Calculated properties

BaPbSn2F8, atomically thin sheet; DFT (PBE); lattice constant a 4.382 Å; lattice constant b 7.736 Å; height between the outermost atoms 6.555 Å
MgSnO2 in P2_1/m, monoclinic, (010)-oriented surface, 3.5-Å-thick slab; r2SCAN meta-GGA; calculated smallest direct gap 2.164 eV